First-principles data

Ba₄FNTe₂ [P4mm] was studied in r2SCAN+rVV10, where its D_calc equals 5.36 g cm⁻³, its E_compound − E_competing phases equals 56 meV per atom and its cohesive energy of the solid equals 4.50 eV/atom. antifluorite PRh₂ was studied in PBE, where its D_calc equals 9.23 g cm⁻³, its E_compound − E_competing phases equals -190 meV per atom, its cohesive energy of the solid equals 5.75 eV/atom and its density of states at the Fermi level equals 0.33 per eV per atom. Measurements on PRh2 (Fm-3m) find a density of 9.13 g/cm³ (cubic). Within r2SCAN+rVV10, HfS₄Zn₂ [P3̄m1] is found to have a D_calc of 4.87 g cm⁻³ and a cohesive energy of the solid of 4.40 eV/atom. Within PBEsol, Sr2ScSbO6 [C2/m] is found to have a D_calc of 5.63 g cm⁻³. In experiments on Sr2ScSbO6 (tetragonal), the density is 5.49 g/cm³. Within r2SCAN, TbIrSb [F-43m] is found to have a D_calc of 11.19 g cm⁻³, an E_compound − E_competing phases of 79 meV per atom and a density of states at the Fermi level of 0.91 per eV per atom. NaP₄Ru₆ [P6̄m2] was studied in r2SCAN, where its D_calc equals 8.31 g cm⁻³, its E_compound − E_competing phases equals 35 meV per atom, its cohesive energy of the solid equals 5.30 eV/atom and its density of states at the Fermi level equals 0.45 per eV per atom. Within r2SCAN+rVV10, Ge₂Os [C2/m] is found to have a D_calc of 11.93 g cm⁻³, an E_compound − E_competing phases of -18 meV per atom and a cohesive energy of the solid of 5.65 eV/atom. As measured, it has a density of 11.1 g/cm³ (monoclinic, pycnometric). AsGeZr [P4/nmm] was studied in r2SCAN+rVV10, where its D_calc equals 7.05 g cm⁻³, its E_compound − E_competing phases equals 52 meV per atom, its cohesive energy of the solid equals 5.22 eV/atom and its density of states at the Fermi level equals 0.30 per eV per atom. Within r2SCAN, Cl₄Li₂Mg [Fd3̄m] is found to have a D_calc of 2.09 g cm⁻³, an E_compound − E_competing phases of 38 meV per atom and a cohesive energy of the solid of 3.51 eV/atom. Within r2SCAN, RbBr2F [P4/mmm] is found to have a D_calc of 3.66 g cm⁻³ and an E_compound − E_competing phases of -4 meV per atom. Within r2SCAN, 2H-CuInO2 [P63/mmc] is found to have a D_calc of 6.39 g cm⁻³, an E_compound − E_competing phases of 21 meV per atom and a cohesive energy of the solid of 4.32 eV/atom. Within r2SCAN, Cu₄Sc₃Si₄ [Immm] is found to have a D_calc of 5.08 g cm⁻³, an E_compound − E_competing phases of -33 meV per atom, a cohesive energy of the solid of 4.86 eV/atom and a density of states at the Fermi level of 0.20 per eV per atom. Within r2SCAN, V7W3Si6 [P-62m] is found to have a D_calc of 8.42 g cm⁻³, an E_compound − E_competing phases of 14 meV per atom, a cohesive energy of the solid of 5.79 eV/atom and a density of states at the Fermi level of 0.52 per eV per atom. LiNbO3-type LiO₃Ta was studied in r2SCAN+rVV10, where its D_calc equals 7.53 g cm⁻³, its E_compound − E_competing phases equals -38 meV per atom and its cohesive energy of the solid equals 6.68 eV/atom. Experimentally, it has a density of 7450 kg/m³ (single crystal, trigonal 3m). Within r2SCAN, SrNiSi [Pnma] is found to have a D_calc of 4.25 g cm⁻³, a cohesive energy of the solid of 4.19 eV/atom and a density of states at the Fermi level of 0.382 per eV per atom. EuPt₂Si₂ [P4/nmm] was studied in r2SCAN, where its D_calc equals 11.16 g cm⁻³, its E_compound − E_competing phases equals -64 meV per atom, its cohesive energy of the solid equals 5.65 eV/atom and its density of states at the Fermi level equals 0.66 per eV per atom. Within r2SCAN+rVV10, Cd₅H₆O₈ [R3̄m] is found to have a D_calc of 5.31 g cm⁻³, an E_compound − E_competing phases of 90 meV per atom and a cohesive energy of the solid of 3.41 eV/atom. Within r2SCAN+U, FeLa₂LiO₆ [R3̄] is found to have a D_calc of 6.43 g cm⁻³ and an E_compound − E_competing phases of -28 meV per atom. Within r2SCAN+rVV10, ScZrTe4 [P2/m] is found to have a D_calc of 5.86 g cm⁻³, an E_compound − E_competing phases of 63 meV per atom, a cohesive energy of the solid of 4.45 eV/atom and a density of states at the Fermi level of 0.36 per eV per atom. Within r2SCAN, half-Heusler GeIrNb [F4̄3m] is found to have a D_calc of 11.08 g cm⁻³ and a cohesive energy of the solid of 6.54 eV/atom. CaCd₂O₆Te [Pc] was studied in r2SCAN, where its D_calc equals 6.40 g cm⁻³, its E_compound − E_competing phases equals 8 meV per atom and its cohesive energy of the solid equals 4.10 eV/atom. Within r2SCAN, BiIrO₆W [Pna2₁] is found to have a D_calc of 9.96 g cm⁻³, an E_compound − E_competing phases of 82 meV per atom and a cohesive energy of the solid of 5.42 eV/atom. Mo₂PbS₆Zr [P6₃/m] was studied in r2SCAN, where its D_calc equals 5.18 g cm⁻³ and its cohesive energy of the solid equals 4.85 eV/atom. Within r2SCAN+rVV10, Zr8P9Se7 [P4mm] is found to have a D_calc of 5.95 g cm⁻³, an E_compound − E_competing phases of 21 meV per atom, a cohesive energy of the solid of 5.40 eV/atom and a density of states at the Fermi level of 0.28 per eV per atom. Within r2SCAN+rVV10, SrSc2Se4 [Cmcm] is found to have a D_calc of 4.78 g cm⁻³, an E_compound − E_competing phases of 29 meV per atom and a cohesive energy of the solid of 5.12 eV/atom. O₄SnTi [Cmmm] was studied in r2SCAN+rVV10, where its D_calc equals 5.71 g cm⁻³, its E_compound − E_competing phases equals 22 meV per atom and its cohesive energy of the solid equals 5.94 eV/atom. Ag₃Bi₂Na₃ [R3̄m] was studied in r2SCAN+rVV10, where its D_calc equals 6.47 g cm⁻³, its E_compound − E_competing phases equals 42 meV per atom and its cohesive energy of the solid equals 2.48 eV/atom. Within PBEsol, Pt2SnBi [P-6m2] is found to have a D_calc of 14.00 g cm⁻³ and a density of states at the Fermi level of 0.39 per eV per atom. B₂Ir₂K [I4/mmm] was studied in r2SCAN, where its D_calc equals 8.12 g cm⁻³, its cohesive energy of the solid equals 5.83 eV/atom and its density of states at the Fermi level equals 0.24 per eV per atom. Within r2SCAN, CaCu5-type Cu₅Sr is found to have a D_calc of 7.17 g cm⁻³, an E_compound − E_competing phases of 0 meV per atom, a cohesive energy of the solid of 3.59 eV/atom and a density of states at the Fermi level of 0.48 per eV per atom. SrThSb [I4/mmm] was studied in r2SCAN+rVV10, where its D_calc equals 7.69 g cm⁻³, its E_compound − E_competing phases equals 308 meV per atom, its cohesive energy of the solid equals 4.34 eV/atom and its density of states at the Fermi level equals 0.63 per eV per atom. Within r2SCAN+rVV10, Li₂S₄SnSr [I4̄2m] is found to have a D_calc of 3.28 g cm⁻³, an E_compound − E_competing phases of -15 meV per atom and a cohesive energy of the solid of 4.06 eV/atom. Experimentally, Li2S4SnSr (I-42m) has a density of 3.296 g/cm³ (tetragonal, calculated from X-ray cell).